Simulation summary

According to DFT (r2SCAN), an O atom (of a hydroxyl; neighbours In at 2.12 Å (which has 5 O), Zn at 2.17 Å (5 O), In at 2.37 Å (6 O); H at 0.973 Å; 0.97 Å from the defect) at interstitial H (charge +1; as a hydroxyl; nearest metals Ga at 2.6 Å, Zn at 2.7 Å, In at 2.7 Å, In at 3.0 Å and In at 3.0 Å) in amorphous InGaZnO$_4$ quenched at 270 K/ps (remark: such values missed their lab check; a learned potential made the glass; includes a lasting rearrangement of the glass) has a C_Q (e²qQ/h) of ¹⁷O of -5.48 MHz and an EFG asymmetry parameter η of 0.55.
According to RPBE ΔSCF on r2SCAN+rVV10 geometries, an Al atom (bonded to 3 C) of gaseous trimethylaluminium (AlMe3) (isolated molecule) (remark: its lab check passed, but lacked some of these elements) has a ΔBE(Al 2p3/2) vs. gas-phase AlCl$_3$ (reference Al bonded to 3 Cl) of -3.11 eV.
At the hybrid DFT (HSE06) level, a complex of an Al-for-Hf substitution and an O monovacancy in orthorhombic Hf1 O2 (Pca2$_1$, no. 29) (in its lowest form at each charge) (remark: not checked against measurements) shows a formation energy change ΔE$_{form}$ at the VBM for defect charge -1 and a -1.5% hydrostatic change in cell volume of -136 meV, a formation energy change ΔE$_{form}$ at the VBM for defect charge -1 and a +1.5% hydrostatic change in cell volume of 114 meV, a formation energy at -2% (001) biaxial strain relative to the unstrained crystal, charge state -1, Fermi level at the valence band maximum of -285 meV, a formation energy at +2% (001) biaxial strain relative to the unstrained crystal, charge state -1, Fermi level at the valence band maximum of 54 meV, a strain-induced shift in formation energy for charge state q = -1 with E$_F$ at the valence band maximum, uniaxial stress along [100], ε = -1% of -31 meV and a strain-induced shift in formation energy for charge state q = -1 with E$_F$ at the valence band maximum, uniaxial stress along [100], ε = +1% of 10 meV.
At the HSE06-D3(BJ)//r2SCAN+rVV10 level, the reaction [C5H8O2]H* + RuO4 → [C5H8O2]ORuO2(OH)* at a full inhibitor layer of pivalic acid (bound by tBuCOOH + OH* → C5H9O2* + H2O; 2.8 per nm²), less one molecule per cell, on a-SiO$_2$ slab with 4.1 surface OH per nm² (1.45 nm² cell) (remark: not checked against measurements; its electronic state is in doubt; one patch of a glass that a learned potential made; the slab has a lower form) shows a saddle-point energy relative to the isolated reactants of 0.78 eV and an energy barrier with respect to the adsorbed state of 1.38 eV.
At the B2GP-PLYP-D3(BJ)//ωB97X-D3(BJ) level, the gas-phase dissociation Al(SiCl3)Cl2 → AlCl2 + SiCl3 (remark: not checked against measurements) shows a bond strength (BDE, 0 K) of 2.98 eV.
At the hybrid DFT (HSE06) level, an O vacancy near the o-Hf$_{0.5}$Zr$_{0.5}$O$_2$(100)/a-SiO$_2$ interface (1.8 Å into the orthorhombic Hf0.5Zr0.5O2 from interface 2, at a site bonded to 1 Hf + 2 Zr) (remark: one site in one model) shows a total spin magnetization in charge state -1 of 1 Bohr magnetons, a minimum Zr–Zr distance across the vacancy (q = -1) of 3.19 Å and a peak single-atom spin from Hirshfeld population analysis, on Zr, in the -1 charge state of 0.28 Bohr magnetons.
According to r2SCAN+rVV10, a single Rh adatom at an A step (with a square microfacet), with Co in every second site of its edge, of Rh(111) (remark: this method missed its lab check on barriers; the added element's arrangement is assumed) has a migration barrier on the upper terrace, by hopping of 0.123 eV, an edge-diffusion activation barrier at the lower step edge (hop mechanism) of 0.801 eV, a hopping barrier for interlayer transport down the step, measured from the upper-edge site of 0.727 eV, a Schwoebel barrier for hopping over the step edge (descent saddle less terrace saddle) of 0.398 eV, a push-out barrier for step descent, from the upper edge of 0.214 eV and an Ehrlich–Schwoebel barrier for exchange (step-descent saddle energy minus terrace saddle energy) of -0.114 eV.
According to ωB97M-V//r2SCAN+rVV10, the reaction Ni(dmae)* + Cl* → Ni vacancy + NiCl(dmae)(g) (dmae = 2-dimethylaminoethoxide) at a top Ni atom (originally bonded to 5 Cl) on NiCl$_2$ (10$\bar{1}$4) (1.44 nm² cell) (remark: not checked against measurements) has a ΔE$_{des}$ of the etch product of 3.99 eV.
At the LAK on r2SCAN geometries level, a Zn atom (bonded to 4 O; 2.31 Å from the defect) at interstitial H (charge -1; as H on metal; nearest metals In at 1.7 Å, In at 2.2 Å, Zn at 2.3 Å, Zn at 3.4 Å and In at 3.5 Å) in amorphous 10:1:1 indium-gallium-zinc oxide (remark: such values missed their lab check; a learned potential made the glass; usually not the lowest form at this charge; includes a lasting rearrangement of the glass) shows a ⁶⁷Zn NMR quadrupolar coupling parameter C_Q of 17.6 MHz.
At the HSE06 on r2SCAN geometries level, a Ga atom (neighbours O at 1.87, 1.94 and 1.94 Å; H at 1.59 Å; nearest metal Zn at 2.81 Å; 1.59 Å from the defect) at interstitial H (charge -1; as H on metal; nearest metals Ga at 1.6 Å, Ga at 2.3 Å, Zn at 2.6 Å, Zn at 3.1 Å and Zn at 3.3 Å) in amorphous 1:3:6 indium-gallium-zinc oxide (remark: such values missed their lab check; a learned potential made the glass; usually not the lowest form at this charge) shows a ⁷¹Ga quadrupole coupling constant (C_Q) of 22.4 MHz and an EFG asymmetry parameter η of 0.14.
At the r2SCAN ΔSCF on r2SCAN+rVV10 geometries level, an O atom (bonded to Mo, and to Si of the surface) of intact adsorbed MoOCl4 on clean NiSi(010) (Pnma setting, b the shortest axis) (coverage 0.89 per nm²) (remark: its lab check passed, but had no case like this; the thin slab distorts; the surface is metastable, as it has a lower form; at best metastable, as a reacted form is lower) shows an O 1s BE (vs. E$_F$, one-point calibration to experiment) of 530.57 eV.
At the r2SCAN-D4//ωB97X-D3(BJ) level, the gas-phase ion-pair formation e⁻ + HfH(NMe2) → Hf(NMe2)⁺ + H⁻ + e⁻ (remark: not checked against measurements; the spin-orbit correction may lower a closed shell slightly too much) shows a thermodynamic energy threshold E$_{thr}$ at 0 K of 8.17 eV.
At the DFT (r2SCAN) level, polar orthorhombic (Pca21) ZrO2 with Ba on 3.12% of the cation sites and compensating vacancies on 1.56% of the O sites ((001) film at 0% biaxial strain, one quasi-random Zr31BaO63 cell) (remark: not checked against measurements) shows an average low-frequency dielectric constant at constant strain of 26.2, an out-of-plane static dielectric constant at fixed strain of 28.6, a mean electronic dielectric constant of 5.00, a clamped static relative permittivity along a (long axis) of 22.5, a κ along b (static, fixed strain) of 27.5 and an ε$_{cc}$(0) at fixed strain, c being the polar axis of 28.6.
According to LAK + Landauer transport, C at the symmetric tilt GB in hcp Ru with boundary plane (10$\bar{1}$1) and tilt axis [1$\bar{2}$10] (interstitial, 7.6 solute atoms per nm²) (remark: the same calculation in r2SCAN missed its lab check on pure metals' clean boundaries; the solute changed the boundary's structure; may not be converged) has a ΔRA relative to the clean boundary of 0.383 fΩ m², an AR of 0.671 fΩ m², a mean electron reflectivity of 52.2 % and a Landauer conductance per unit area of 0.7776 ×10¹⁵ S/m².
At the ωB97M-V//ωB97X-D3(BJ) level, gaseous Hguan (name: N,N'-diisopropyl-N'',N''-dimethylguanidine) shows a vertical ionization potential of 7.96 eV and an adiabatic IE of 7.14 eV.
According to CCSD(T)//ωB97X-D3(BJ), the gas-phase electron-impact dissociative ionization V(NH$_2$) + e⁻ → V⁺ + NH$_2$ + 2e⁻ (remark: not checked against measurements) has a thermodynamic energy threshold E$_{thr}$ at 0 K of 10.22 eV.
According to r2SCAN+rVV10, the etch step (*Si)2(*SiH)GeH + HF(g) → (*Si)2GeHF + *SiH2 (HF breaking the Ge-Si dimer bond) on (100)-(2×1) Si$_{0.5}$Ge$_{0.5}$ with one H on each dimer atom (at a site where one Ge atom starts bonded to H at 1.54, Si at 2.40, Si at 2.41, Si at 2.44 Å, 1.22 nm² cell) (remark: not checked against measurements; one random arrangement of the alloy) has an E$_{ads}$ before reaction (negative = bound) of -0.17 eV and an energy change from the separated reactants to the product of -0.43 eV.
According to DFT (r2SCAN), an interstitial O$_2$ in amorphous InGaZnO_x (In:Ga:Zn = 4:1:1) (charge -1, as a superoxide ion, with O bonded to In at 2.22 Å, In at 2.65 Å, and O bonded to In at 2.32 Å) (remark: a learned potential made the glass) has an internuclear separation of the bonded O–O pair of 1.316 Å, a highest harmonic vibrational frequency of the defect atoms (host fixed) of 1189 1/cm and an average net Bader charge on that O of -0.38 e.
At the DFT (r2SCAN) level, hexagonal B2 Zr1 (P6/mmm, no. 191) (AlB2-type structure, in shear on (0001) along [1-100], other stresses relaxed) shows a deformation energy (1.4% strain in shear) of 1.6 meV/atom, a deformation energy (3.5% strain in shear) of 10.1 meV/atom, a deformation energy (7% strain in shear) of 39.7 meV/atom, a deformation energy (10.5% strain in shear) of 87.3 meV/atom, a deformation energy (14% strain in shear) of 150.7 meV/atom and a deformation energy (17.5% strain in shear) of 227.0 meV/atom.
At the HSE06-D3(BJ)//r2SCAN+rVV10 level, the reaction SiCl3CH3(g) → SiCl2CH3* + Cl* (dissociative adsorption) at two neighbouring atoms of a step's edge (bare Si and bare Si) on 4H-SiC(000$\bar{1}$) with single-bilayer steps and hydrogen passivation everywhere but the reaction site (2.62 nm² cell) (remark: r2SCAN+rVV10 missed its lab check on barriers; a barrierless path may exist; a higher saddle may lie on the way; a spin crossing wasn't calculated) shows a reverse reaction barrier of 3.04 eV.
According to DD-PBE0 on HSE06 geometries, a Zr monovacancy in monoclinic ordered Hf$_{0.5}$Zr$_{0.5}$O$_2$ (Pc, no. 7) (polar orthorhombic phase, Hf and Zr in alternate (001) planes, charge -1, spin 1/2, about C1 symmetry, nucleus: Hf with 7 O at 2.02 to 2.24 Å, 4.57 Å from the atom with the most spin) (remark: the state is in doubt) has a Voronoi atomic spin population ρ of 0.001 electrons.
According to r2SCAN-D4//PBE0-D3(BJ), the gas-phase reaction GaI3 + NH3 → GaI2(NH2) + HI (remark: not checked against measurements) has a reaction enthalpy at 298 K of 79.0 kJ mol⁻¹.
According to PBE0-D3(BJ)/SMD//B3LYP-D4, the reaction Si(OH)$_3$-OHf(OH)$_3$ + H2O (aqueous Si–O cleavage, Hf silicate cluster model) (3 further explicit waters, in pure water, associative path) (remark: this method missed its lab check; includes the metal's uptake of water; the metal may hold too few waters; forms with a further bridge, which can be much lower, were left out) has a Gibbs free energy of the reactant complex relative to the separated reactants at 25 °C of -40.6 kJ mol⁻¹, a Gibbs free energy of the first transition state (Si-O bond formation and H transfer) relative to the separated reactants at 25 °C of 35.9 kJ mol⁻¹, a ΔG(separated reactants → intermediate adduct) at 25 °C of 13.1 kJ mol⁻¹, a G(TS2) − G(separated reactants) for the Si–O bond-breaking step at 25 °C of 26.4 kJ mol⁻¹ and a free energy of the product complex with respect to the isolated reactants at 25 °C of -13.0 kJ mol⁻¹.
At the HISS level, C on O's site in β-Ga2O3 (C2/m) (on the O site with 3 Ga neighbours at a mean 1.91 Å, net spin 0 μB at charge +2 and 1 μB at charge +1, in a metastable form at charge +1) (remark: one charge is never the lowest (negative U); such barriers missed their lab check, and real ones can be far lower) shows a classical electron capture barrier at charge +2 from the configuration coordinate diagram of 0.06 eV and an activation barrier for capture of an electron at charge +2, Marcus model of 0.04 eV.